Simulation summary

* AlN, complex formed by a Zr dopant on an Al site and a vacancy on the N sublattice, charge +1, spin 1/2, about Cs symmetry, nucleus: Al with 4 N at 1.87 to 1.89 Å, 3.18 Å from the atom with the most spin, mean of 2 alike: PBEsol on HSE06 geometries ²⁷Al C$_{Q}$ -3.31 MHz, atomic spin population (Voronoi partitioning) 0.004 electrons